Q: What does PBE give for monoclinic ZrCl$_4$ (space group #13)?
A: The magnetic moment per atom is 0.00 μB per atom.